Simulation summary

- WN2 (Fd-3m), +3.6% biaxial strain in the (001) plane: DD-r²SCANH calculated lowest direct bandgap 1.057 eV
- Na₃Ag₂AuF₆ (No. 12): PBEsol B0 40 GPa
- Hf4S5Te3 (P3m1), on the lattice of Ti4S5Te3: r²SCAN+rVV10 (remark: without LO-TO splitting) highest-frequency Γ mode without LO–TO splitting 359 cm^-1
- Ga4PAs3 (Pm): LDA formation energy per atom -0.32 eV per atom